Computed values

ωB97M-V//ωB97X-D3(BJ) predicts that the gas-phase dissociation WBr3 → WBr2 + Br (remark: not checked against measurements) has a 0 K bond dissociation energy of 3.72 eV.

harmonic transition-state theory on r2SCAN+rVV10//rev-vdW-DF2 predicts that the reaction HCOOH* → HCO* + OH* on Ru(0001) precovered with 1.3 (EtCp) per nm² (1.59 nm² cell) (remark: the same calculation in rev-vdW-DF2 missed its lab check on clean surfaces' barriers; an adsorbed state may be short-lived) has a log10 of the reverse rate constant in s⁻¹ at 300 °C, per site at unit coverages of 4.0.